compound, case, functional, remark, thermochemical onset at 0 K [eV]
gas-phase dissociative ionization e⁻ + TMDSO → CH3SiHOSiH(CH3)2⁺ (rearranged) + CH3 + 2 e⁻, "parent molecule: 1,1,3,3-tetramethyldisiloxane", ωB97M-V//ωB97X-D3(BJ), not checked against measurements, 10.08